Simulation summary

AgAsIn$_2$S$_2$ (I$\bar{4}$m2, tetragonal); DFT-PBEsol; elastic constant C44 23.25 GPa; Poisson's ratio (Hill average) 0.360; longitudinal speed of sound in a polycrystal 4.024 km/s; transverse speed of sound in a polycrystal 1.883 km/s; elastic Debye temperature 215.0 K
AgLaNiZn (R3m, rhombohedral); PET-OMat-S (machine-learned potential); elastic constant C44 20.97 GPa; Poisson's ratio (Hill average) 0.354; longitudinal speed of sound in a polycrystal 3.650 km/s; transverse speed of sound in a polycrystal 1.735 km/s; elastic Debye temperature 211.9 K
As$_4$BeMgSi$_2$ (I$\bar{4}$, tetragonal); SevenNet-l3i5 (machine-learned potential); elastic constant C44 32.73 GPa; Poisson's ratio (Hill average) 0.331; longitudinal speed of sound in a polycrystal 5.110 km/s; transverse speed of sound in a polycrystal 2.571 km/s; elastic Debye temperature 308.0 K
LaMnSi3 (I4mm); PET-OMat-S (machine-learned potential); elastic constant C44 51.60 GPa; Poisson's ratio (Hill average) 0.276; longitudinal speed of sound in a polycrystal 5.870 km/s; transverse speed of sound in a polycrystal 3.264 km/s; elastic Debye temperature 416.2 K
AlB2P2As (I-4m2); SevenNet-l3i5 (machine-learned potential); elastic constant C44 75.62 GPa; Poisson's ratio (Hill average) 0.302; Vickers hardness (empirical estimate) 9.442 GPa; longitudinal speed of sound in a polycrystal 7.954 km/s; transverse speed of sound in a polycrystal 4.235 km/s; elastic Debye temperature 574.8 K
NbFeAs (F-43m); DFT-PBEsol; elastic constant C44 98.76 GPa; Poisson's ratio (Hill average) 0.288; longitudinal speed of sound in a polycrystal 6.459 km/s; transverse speed of sound in a polycrystal 3.527 km/s; elastic Debye temperature 475.9 K
Be5Se2Te3 (I-4m2); GFN1-xTB (tight binding); elastic constant C44 77.01 GPa; Poisson's ratio (Hill average) 0.215; longitudinal speed of sound in a polycrystal 5.828 km/s; transverse speed of sound in a polycrystal 3.513 km/s; elastic Debye temperature 428.0 K
GeIrPt (P$\bar{6}$2m, hexagonal); SevenNet-l3i5 (machine-learned potential); elastic constant C44 33.93 GPa; Poisson's ratio (Hill average) 0.428; longitudinal speed of sound in a polycrystal 3.945 km/s; transverse speed of sound in a polycrystal 1.403 km/s; elastic Debye temperature 190.6 K
BeInAlSe4 (I-4); PET-OMat-S (machine-learned potential); elastic constant C44 33.12 GPa; Poisson's ratio (Hill average) 0.245; longitudinal speed of sound in a polycrystal 3.963 km/s; transverse speed of sound in a polycrystal 2.304 km/s; elastic Debye temperature 261.7 K
AlCuMg (I4mm, tetragonal); HSE12s; elastic constant C44 36.16 GPa; Poisson's ratio (Hill average) 0.329; longitudinal speed of sound in a polycrystal 5.213 km/s; transverse speed of sound in a polycrystal 2.631 km/s; elastic Debye temperature 347.9 K
AgCuScSn (F$\bar{4}$3m, cubic); hybrid DFT (HSE06); elastic constant C44 52.95 GPa; Poisson's ratio (Hill average) 0.367
AgCs$_2$F$_5$ (P4/mmm, tetragonal); HSE12s; elastic constant C44 5.22 GPa; Poisson's ratio (Hill average) 0.302; longitudinal speed of sound in a polycrystal 2.555 km/s; transverse speed of sound in a polycrystal 1.362 km/s; elastic Debye temperature 159.4 K
Li$_3$NbO$_4$ (I$\bar{4}$2m, tetragonal); PET-OMat-S (machine-learned potential); elastic constant C44 45.34 GPa; Poisson's ratio (Hill average) 0.261; longitudinal speed of sound in a polycrystal 5.782 km/s; transverse speed of sound in a polycrystal 3.289 km/s; elastic Debye temperature 477.7 K
Hf$_2$SSe$_5$Sn (P3m1, trigonal); PET-OMAD-S+D3(BJ) (machine-learned potential); elastic constant C44 17.54 GPa; Poisson's ratio (Hill average) 0.237
Hg$_4$SSe$_2$Te (I$\bar{4}$2m, tetragonal); DFT-PBEsol; elastic constant C44 22.28 GPa; highest zone-centre vibration of the computed cell 241.0 cm⁻¹; Poisson's ratio (Hill average) 0.370; longitudinal speed of sound in a polycrystal 2.966 km/s; transverse speed of sound in a polycrystal 1.347 km/s; elastic Debye temperature 146.8 K
CaRhSn (P4/nmm, tetragonal); MACE-MPA-0 (machine-learned potential); elastic constant C44 18.88 GPa; Poisson's ratio (Hill average) 0.284; longitudinal speed of sound in a polycrystal 3.463 km/s; transverse speed of sound in a polycrystal 1.901 km/s; elastic Debye temperature 218.9 K
MoNiTi$_2$ (Fm$\bar{3}$m, cubic); DFT (r2SCAN); elastic constant C44 71.80 GPa; Poisson's ratio (Hill average) 0.299; longitudinal speed of sound in a polycrystal 6.320 km/s; transverse speed of sound in a polycrystal 3.383 km/s; elastic Debye temperature 462.0 K
LiSr2AsO (P4/mmm); SG4; elastic constant C44 44.05 GPa; Poisson's ratio (Hill average) 0.193; longitudinal speed of sound in a polycrystal 5.121 km/s; transverse speed of sound in a polycrystal 3.159 km/s; elastic Debye temperature 377.6 K
Mg2AgAl (P63/mmc); EAM (force field); elastic constant C44 12.98 GPa; Poisson's ratio (Hill average) 0.375; longitudinal speed of sound in a polycrystal 4.579 km/s; transverse speed of sound in a polycrystal 2.045 km/s; elastic Debye temperature 249.0 K
K2RbLaI6 (R3); SevenNet-l3i5 (machine-learned potential); elastic constant C44 2.72 GPa; Poisson's ratio (Hill average) 0.383; longitudinal speed of sound in a polycrystal 1.688 km/s; transverse speed of sound in a polycrystal 0.736 km/s; elastic Debye temperature 65.47 K
MgIrZn (I4mm); PET-OMAD-S (machine-learned potential); elastic constant C44 84.79 GPa; Poisson's ratio (Hill average) 0.281; longitudinal speed of sound in a polycrystal 4.240 km/s; transverse speed of sound in a polycrystal 2.339 km/s; elastic Debye temperature 316.8 K
KTe$_2$Tl (I4/mcm, tetragonal); DFT (LDA); elastic constant C44 9.79 GPa; Poisson's ratio (Hill average) 0.276; longitudinal speed of sound in a polycrystal 2.469 km/s; transverse speed of sound in a polycrystal 1.374 km/s; elastic Debye temperature 143.0 K
Mn3Co4Si (I4/mmm); PET-OMat-S (machine-learned potential); elastic constant C44 138.8 GPa; Poisson's ratio (Hill average) 0.293; longitudinal speed of sound in a polycrystal 6.658 km/s; transverse speed of sound in a polycrystal 3.600 km/s; elastic Debye temperature 532.2 K
Au$_2$IrZn$_3$ (P4/mmm, tetragonal); MACE-MPA-0 (machine-learned potential); elastic constant C44 50.63 GPa; Poisson's ratio (Hill average) 0.392; longitudinal speed of sound in a polycrystal 3.576 km/s; transverse speed of sound in a polycrystal 1.506 km/s; elastic Debye temperature 203.9 K